## SnMnMgO4 [Imma]
r²SCAN+U results
theoretical energy band gap: 0.74 eV

## NiRbAsF6 [P3]
hybrid DFT (HSE06) results
theoretical energy band gap: 5.52 eV

## Al7Au3La [R-3c]
DFT (r2SCAN) results
theoretical energy band gap: 0.00 eV

## Mn3Na2O7 [P-1]
hybrid DFT (HSE06) results
theoretical energy band gap: 3.43 eV

## C17H10ClF4N3 [P-1]
hybrid DFT (HSE06) results
theoretical energy band gap: 3.86 eV

## Al2ZnMgBa [Imm2]
DFT (r2SCAN) results
theoretical energy band gap: 0.00 eV

## NiCo6As4 [P-6m2]
DFT (r2SCAN) results
theoretical energy band gap: 0.00 eV

## AlNi9Ta2 [P4/mmm]
DFT (r2SCAN) results
theoretical energy band gap: 0.00 eV

## Zn4VHf [F-43m]
DFT (r2SCAN) results
theoretical energy band gap: 0.00 eV

## AgSb3Te4 [I4/mmm]
hybrid DFT (HSE06) results
theoretical energy band gap: 0.00 eV

## MnCuBi2O6 [C2/m]
r²SCAN+U results
theoretical energy band gap: 1.26 eV

## LaTaO4 [C2/c]
GW (G0W0 from r²SCAN) results
theoretical energy band gap: 6.25 eV

## InSb2Se3 [P-3m1]
hybrid DFT (HSE06) results
theoretical energy band gap: 0.00 eV

## Ba6Pt2S [R-3]
hybrid DFT (HSE06) results
theoretical energy band gap: 0.00 eV

## NiBi2CaO6 [P21/c]
hybrid DFT (HSE06) results
theoretical energy band gap: 1.97 eV

## VPb4Sb3O13 [Cm]
hybrid DFT (HSE06) results
theoretical energy band gap: 0.94 eV